Calculated properties

[r²SCAN] Li3Sr2US6 (space group C2/m): size of the spin moment per uranium atom with spin-orbit interaction included = 1.10 μ_B
[r²SCAN] Cs2CeNp3O12 (space group R-3m, #166): electron DOS effective mass = 29 m₀, conduction-band effective DOS at 300 K = 3.9e+21 cm^-3, energy separation to the next conduction band of the same spin = 0.13 eV, E_CBM(opposite spin) − E_CBM = 0.01 eV, density-of-states mass md* for holes = 22 m₀, hole effective density of states (Nv) at 300 K = 2.6e+21 cm^-3
[r2SCAN+rVV10] C7H9AuCl2N (space group C2/m): distance between the nearest hydrogen and carbon atoms = 1.08 Å, distance between the nearest nitrogen and carbon atoms = 1.35 Å, distance between the nearest nitrogen and gold atoms = 2.06 Å, distance between the nearest gold and chlorine atoms = 2.30 Å
[r2SCAN+U] Bi2NiTeO8 (space group Cmmm, #65): bulk modulus B0 = 151 GPa
[r2SCAN+rVV10 shifted to the HSE06 gap] BaMg2Sb2 (space group P-3m1, #164): refractive index extrapolated to infinite wavelength = 2.97, high-frequency dielectric constant ε∞ = 8.83, refractive index at a wavelength of 589 nm = 3.85, long-wavelength refractive-index anisotropy = 0.046, 589 nm birefringence = 0.019, photon energy at which the direct absorption coefficient reaches 1 μm⁻¹ = 2.15 eV
[r2SCAN+U] MgMoF6 (space group R-3, #148): stiffness coefficient c15 = 4.8 GPa
[r²SCAN] Ni6GeAs (space group P4/mmm): ε2^inter(3 eV) = 9.5, ε2^inter(5 eV) = 9.8
[r²SCAN] Sn3B3O7F (space group Pna21): Vzz(F) = 9.40 ×10²¹ V/m², F-site field-gradient asymmetry parameter = 0.32